Simulation summary

- BiAuAgK₄Sb (Cm, #8): GGA-PBE E_mix (ref. K₄AgAuSb₂ and K₄AgAuBi₂, both C2/m) 0.863 meV atom⁻¹
- TiZrN₂ (C2/m, #12): GGA-PBEsol density of states within about 0.4 eV of the Fermi energy 0.399 states/eV per atom
- ZnCdS₂ (P3m1, #156), (112̄0) surface plane, 7.9 Å thick: GGA-PBEsol average nearest-neighbor distance ⟨dNN⟩ 2.326 angstrom, geometric slab thickness excluding atomic radii 6.535 angstrom, shortest nearest-neighbor distance 2.243 angstrom
- In4As3Sb (I-42m): GFN1-xTB (tight binding) highest Γ-point phonon frequency of the simulation cell 223.3 1/cm
- WCu (P4/mmm), (110) surface, 3.7 Å film: PET-OMAD-S (machine-learned potential) surface energy σ 2.37 J m-2
- NbTaLi₂O₆ (Amm2, #38): GGA-PBE hole effective mass (harmonic mean over directions) 3.143 m_e
- Au₂O₃ (Fdd2, #43), (010) surface plane, 9.6 Å thick: GGA-PBEsol VBM depth below vacuum 6.54 eV
- CoMo, (101) slab, parent-cubic {111} orientation, thickness of about 8 Å, with replacement of the outermost cobalt by iridium: GGA-PBE computed electronic band gap 0.00 eV
- layered hexagonal AlN, (0001) surface plane, 10.4 Å thick: GGA-PBE EA 2.09 eV; vs experimental value: AlN (wurtzite, P63mc): electron affinity = 1.9 eV (298 K)
- Ge₅C (P1̄, #2), neutral vacancy on the germanium sublattice (VGe) (site 2 of 5), Ge-rich case, periodic cell with 24 atoms: r²SCAN (remark: doubtful: it includes the strain energy of another functional's geometry) defect formation energy 2.82 eV
- Ti₆ZrHfO₁₆ (Pmmm, #47): r²SCAN (remark: doubtful) conduction-band effective mass 1.08 m_e
- NaCl, (110) surface plane, 6.0 Å thick: PET-OMat-S (machine-learned potential) surface energy σ 0.33 J m-2; vs experimental value: NaCl (Fm-3m): surface energy = 0.3 J/m² (single crystal)